{"formula": "stishovite (SiO₂)", "sg": "P4₂/mnm", "xc": "DFT-r2SCAN", "remark": "doubtful", "relative energy E_rel (reference: Fd3̄m structure) [meV/atom]": 119.2}